Q: What does r2SCAN+rVV10//rev-vdW-DF2 give for the reaction AlH(CH3)2* → AlH(CH3)* + CH3* on Al-terminated Al3Ti(110) precovered with 15.0 F per nm² (1.4 nm² cell) (remark: the same calculation in rev-vdW-DF2 missed its lab check on clean surfaces' barriers; the surface itself rearranges; the layer rearranges into a lower form than its reference; the layer has a lower arrangement that the search missed; the barrier may be too high, as the path starts above the reactants' lowest state; the saddle has no imaginary mode on a rigid slab; the layer rearranges into a higher form than its reference, and a lower one may exist; may include a further rebuilding of the surface; the saddle is mainly another motion than the bond's breaking)?
A: The reverse activation barrier from the separately adsorbed products is 2.94 eV.

Task: estimate the optB88-vdW//rev-vdW-DF2 result for the elementary step H$_{2}$* → 2H* on Ir(211) with an O precoverage of 9.1 × 10¹⁴ atoms/cm² (1.09 nm² cell) (remark: the same calculation in rev-vdW-DF2 missed its lab check on clean surfaces' barriers; the layer rearranges into a lower form than its reference; the layer has a lower arrangement that the search missed; the search may have missed a lower arrangement of the layer; the saddle is mainly another motion than the bond's breaking).
Answer: reverse activation barrier from the separately adsorbed products 0.74 eV